Computed values

formula & space group & theory & result \\
\hline
barium bismuth plutonium oxide Ba$_{2}$BiPuO$_{6}$ & C2/m & r2SCAN & cell volume per atom 16.9 Å^3/atom \\
C$_{30}$H$_{22}$N$_{2}$S$_{6}$ & P-1 & r2SCAN+rVV10 & m$_{e}$* (DOS) 2.1 m_e; CB effective density of states at 300 K 7.7e+19 cm⁻³; energy offset of the second conduction band from the first 1.41 eV; effective mass (holes) 3.6 m_e; hole DOS effective mass 3.4 m_e; effective density of states for holes at T = 300 K 1.6e+20 cm⁻³ \\
Ba3Zn9Al2 & Immm & r2SCAN & Ba 5d contribution to N(E$_{F}$) in states per eV per Ba atom 0.81; Zn 3d contribution to N(E$_{F}$) in states per eV per Zn atom 0.007; Al 3p contribution to N(E$_{F}$) in states per eV per Al atom 0.31 \\
intermetallic Y$_{2}$Pd$_{5}$Pt$_{5}$ & Pmmm & r2SCAN & bare conduction-electron plasma energy E$_{p}$ 4.71 eV; lowest of the three principal unscreened plasma energies 3.95 eV; lowest plasmon frequency 8.42 eV; localised surface plasmon Q factor (−ε$_{1}$/ε$_{2}$) for 633 nm light 0.49; solar absorptance of an opaque sample 33 %; T$_{lum}$ (film thickness 10 nm) 22 % \\
ScNaSeS & R3m & r2SCAN shifted to the HSE06 gap & n$_{o}$(589 nm) 2.66; index of refraction for c-polarized light (589 nm) 2.39 \\
intermetallic V$_{5}$Pt$_{4}$Ga & P4/mmm & r2SCAN & compression modulus 197 GPa \\
potassium sodium manganese chloride KNaMn$_{2}$Cl$_{6}$ & C2/c & HSE06 & theoretical band gap 5.56 eV \\
rubidium gold bromide Rb$_{6}$AuBr$_{5}$ & C2/m & r2SCAN+rVV10 shifted to the HSE06 gap & photon energy at which the direct absorption coefficient reaches 1 μm⁻¹ 4.52 eV; theoretical absorption threshold measured from the band-gap energy 0.02 eV; photon energy at which the direct absorption coefficient reaches 10 μm⁻¹ 4.60 eV; absorption coefficient at 589 nm from direct transitions 0.00 per μm; ideal solar cell efficiency for a 0.5 μm thick absorber with direct absorption only 0.0 % \\
Ce1 I6 Rb2 & P2$_1$/c & r2SCAN+rVV10 & theoretical direct band gap with SOC 0.96 eV \\
rubidium silver cerium chloride RbAgCeCl$_{6}$ & P-31c & r2SCAN+rVV10 & first-neighbor distance r(Ce–Cl) 2.64 angstrom; first-neighbor distance r(Ag–Cl) 2.72 angstrom; first-neighbor distance r(Rb–Cl) 3.23 angstrom \\
sodium nickel oxide Na$_{2}$NiO$_{2}$ & Cmc2$_{1}$ & r2SCAN+U & average Na Bader charge 0.85 e; average Ni Bader charge 0.86 e; average O Bader charge -1.28 e \\
C$_{8}$H$_{12}$Br$_{2}$O & P-1 & r2SCAN+rVV10 & Br 4p electron count per atom (filled states) 5.1; occupied Br 4p band centre relative to the VBM -1.36 eV \\